Computed values

Compound	Symmetry	System	Method	Remark	Surface formation energy [J/m^2]
(11-20) trigonal Br6CaCsIn surface	P312	7.2 Å thick film	r2SCAN	-	0.14
(010) orthorhombic GaRhY surface	Pnma	6.4 Å thick film	PET-OMAD-S (machine-learned potential)	-	1.40
Cs2MoOF5	I4mm	(100) surface, 12.9 Å film	SevenNet-l3i5+D3(BJ) (machine-learned potential)	-	0.21
Na2ThF6	P321	(10-10) surface, 20.7 Å film	HISS	doubtful: it includes the strain energy of another functional's geometry	0.26
V2WCr3	Cmmm	(100) surface, 8.3 Å film	HSEsol	doubtful: it includes the strain energy of another functional's geometry	3.70
(11-20) rhombohedral AlCTi2 surface	R3m	4.5 Å thick film	r2SCAN	-	2.55
(100) tetragonal Ag4Cu3 surface	I4mm	4.2 Å thick film	PBEsol	-	1.38
Y5N	R-3m	(11-20) surface, 3.5 Å film	WC	-	1.38